Calculated properties

Compound & Case & Functional & Remark & Result \\
\hline
surface reaction CH₂CHCHCH₂O(ads) + O(ads) → CH₂CHCHCHO(ads) + OH(ads) on Ru(0001) & - & optB88-vdW//rev-vdW-DF2 & not checked against measurements & reaction energy with each species adsorbed separately 0.36 eV \\
bare (110) face of molybdenum & reaction PhPO3H2 → C6H6O3P* + H* (by O-H scission; PhPO3H2 = phenylphosphonic acid), 1.12 nm² supercell & r2SCAN+rVV10 & not checked against measurements & final-state energy with products adsorbed, relative to reactants at infinite separation -6.14 eV \\